Computed values

[PBEsol] Au2SbTe (space group Cm): lattice parameter a = 7.153 Å, unit-cell parameter b = 4.151 Å, c lattice constant = 6.704 Å, crystallographic density D_x = 11.50 g/cc, average nearest-neighbor distance ⟨d_NN⟩ = 2.747 Å, mean Te–neighbor distance (3 nearest neighbors) = 2.774 Å
[r²SCAN] MoSi2-type Ti2Pd (space group I4/mmm), -1.5% biaxial strain in the (110) plane: lattice parameter a = 3.102 Å, c lattice constant = 9.772 Å, crystallographic density D_x = 7.143 g/cc, average nearest-neighbor distance ⟨d_NN⟩ = 2.692 Å, distance from palladium to the closest atom in its first coordination shell = 2.692 Å, longest Pd–neighbour distance in the first coordination sphere = 2.743 Å [measured: unstrained Ti2Pd (C11b, I4/mmm): a = 3.09, c = 10.084 Å]
[r²SCAN] α-Sn (space group Fd-3m): lattice parameter a = 6.567 Å, crystallographic density D_x = 5.569 g/cc, average nearest-neighbor distance ⟨d_NN⟩ = 2.843 Å, mean Sn–neighbor distance (4 nearest neighbors) = 2.843 Å [measured: a = 6.49 Å (293 K, semiconducting tin), density 5.76 g/cm³ (gray)]
[r²SCAN] Mg2Si2PSbAs2 (space group C2), +1.5% biaxial strain in the (001) plane: lattice parameter a = 12.38 Å, unit-cell parameter b = 6.065 Å, c lattice constant = 5.950 Å, crystallographic density D_x = 3.426 g/cc, average nearest-neighbor distance ⟨d_NN⟩ = 2.409 Å, distance from phosphorus to the closest atom in its first coordination shell = 2.280 Å
[r²SCAN] Ti3TaIn2 (space group P4/mmm), under 2.5 GPa: lattice parameter a = 3.294 Å, c lattice constant = 10.03 Å, crystallographic density D_x = 8.452 g/cc, average nearest-neighbor distance ⟨d_NN⟩ = 2.842 Å, distance from tantalum to the closest atom in its first coordination shell = 2.769 Å, longest Ta–neighbour distance in the first coordination sphere = 2.769 Å
[r²SCAN] ScZr2Ga6 (space group P6/mmm): lattice parameter a = 7.100 Å, c lattice constant = 3.674 Å, crystallographic density D_x = 6.684 g/cc, average nearest-neighbor distance ⟨d_NN⟩ = 2.575 Å
[r²SCAN] CoNi2Ga (space group P4/mmm), uniaxially strained by -3% along [001]: lattice parameter a = 3.655 Å, c lattice constant = 3.374 Å, crystallographic density D_x = 9.065 g/cc, average nearest-neighbor distance ⟨d_NN⟩ = 2.487 Å, distance from nickel to the closest atom in its first coordination shell = 2.487 Å, longest Ni–neighbour distance in the first coordination sphere = 2.584 Å
[r²SCAN] Cu3PS4 (space group P-43m): lattice parameter a = 5.159 Å, crystallographic density D_x = 4.231 g/cc, average nearest-neighbor distance ⟨d_NN⟩ = 2.171 Å